First-principles data

Ca2SnTe3 in P-3m1 | MACE-MPA-0 (machine-learned potential) | shear modulus (Hill average) 23.37 GPa | Young's modulus (Hill average) 57.85 GPa | elastic constant C11 64.78 GPa | elastic constant C12 17.72 GPa | elastic constant C13 25.95 GPa | elastic constant C33 62.47 GPa